{"compound": "CaYIr4", "space_group": "F-43m, cubic", "system": "neutral H(i) defect, 24-atom cell, from the pure elements", "method": "HSE", "remark": "doubtful: it includes the strain energy of another functional's geometry", "energy of formation [eV]": 0.1}
{"compound": "BaCuSb", "space_group": "P63/mmc, hexagonal", "method": "r²SCAN", "unit cell dimension a [Å]": 4.590, "c [Å]": 9.607, "mass per unit volume [g cm⁻³]": 6.113, "⟨dNN⟩ [Å]": 2.959, "shortest nearest-neighbor distance [Å]": 2.650, "observed": "a = 4.614, c = 9.412 Å (BeZrSi type)"}
{"compound": "Sc5PtAu4", "space_group": "P4/mmm", "method": "MGGAC", "density of states within about 0.2 eV of the Fermi energy [states/eV per atom]": 0.629}
{"compound": "GaPbIO6", "space_group": "P312", "system": "(11-20) surface, 7.8 Å film", "method": "GGA-PBEsol", "surface energy per unit area [J m-2]": 1.0}
{"compound": "ordered SrCu2As0.5Sb1.5", "space_group": "P-4m2, tetragonal", "system": "neutral V(Cu) defect (site 2 of 3), 30-atom cell", "method": "r²SCAN", "density of states within about 0.4 eV of the Fermi energy [states/eV per atom]": 0.329}
{"compound": "InBN2(110) slab", "space_group": "I-42d, tetragonal", "system": "6.3 Å film", "method": "r²SCAN", "surface energy per unit area [J m-2]": 1.2}
{"compound": "La2InGe(010) slab", "space_group": "Amm2, orthorhombic", "system": "4.6 Å film", "method": "GGA-PBEsol", "surface energy per unit area [J m-2]": 1.1}
{"compound": "MgCu2O4", "space_group": "Imma, orthorhombic", "system": "neutral V(Mg) defect, 28-atom cell", "method": "r²SCAN", "density of states within about 0.4 eV of the Fermi energy [states/eV per atom]": 0.420, "spin polarization near the Fermi level [%]": -53.78, "total spin magnetic moment of the cell [μ_B]": 10, "largest local magnetic moment (spin contribution) [μ_B]": 0.834}
{"compound": "stannite copper zinc germanium sulfide", "system": "Sn(Zn) defect, 1 in 4", "method": "MS0", "remark": "doubtful: it includes the strain energy of another functional's geometry", "substitutional energy [eV]": 2.2}
{"compound": "Y3NiGa3Si2", "space_group": "P-62m", "system": "(10-10) surface, 17.6 Å film", "method": "r2SCAN+rVV10", "surface energy per unit area [J m-2]": 1.3}
{"compound": "CuBiS2", "space_group": "Fdd2, orthorhombic", "method": "HSE", "calculated bandgap [eV]": 1.0, "observed": "CuBiS2 (Pnma): band gap 1.65 eV (approximate value)"}
{"compound": "Tl5In3Te4", "space_group": "P3m1", "method": "mBEEF", "remark": "doubtful: it includes the strain energy of another functional's geometry", "formation energy per atom [eV atom⁻¹]": -0.3}
{"compound": "Ni5Ge", "system": "film, in (100) orientation,, about 11 Å thick", "method": "HISS", "density of states within about 0.2 eV of the Fermi energy [states/eV per atom]": 0.223, "spin polarization near the Fermi level [%]": -10.96, "largest local magnetic moment (spin contribution) [μ_B]": 0.898}
{"compound": "CuCoAl", "space_group": "P-62m, hexagonal", "method": "GGA-PBEsol", "volume per atom [Å^3/atom]": 12}
{"compound": "Sc8InS4", "space_group": "I4/m", "method": "GGA-PBEsol", "volume per atom [Å^3/atom]": 20}
{"compound": "Tl5F3Br2(010) slab", "space_group": "C2/m, monoclinic", "system": "6.4 Å film", "method": "HSE03+SOC", "calculated bandgap [eV]": 2.8}